clean W(110) vs. a-Si3N4 bearing 4.3 NH2/nm² and 4.3 NH/nm², initial uptake of Mo(C6H6)2 with no inhibitor, precursor pressure at the surface 10 Pa
functional: transition-state theory on r2SCAN+rVV10 (no better than guessing on published processes)
remark: this method missed its lab check on sticking probabilities; first steps on ideal surfaces, not a film's selectivity; one patch of a glass that a learned potential made; the limits are for a further step that takes 1 s or no time; the slab has a lower form; this approach missed its lab check on selectivity; uptake on Si3N4 may be too low; uptake on W(110) may be too high
lower limit of log10 r_uptake(W(110)) − log10 r_uptake(Si3N4) at 150 °C: 16.8
lower limit of log10 r_uptake(W(110)) − log10 r_uptake(Si3N4) at 250 °C: 14.5
lower limit of log10 r_uptake(W(110)) − log10 r_uptake(Si3N4) at 350 °C: 13.0
upper estimate of log10 of the uptake rate on W(110) relative to Si3N4 at 150 °C: 20.4
upper estimate of log10 of the uptake rate on W(110) relative to Si3N4 at 250 °C: 17.4
upper estimate of log10 of the uptake rate on W(110) relative to Si3N4 at 350 °C: 15.2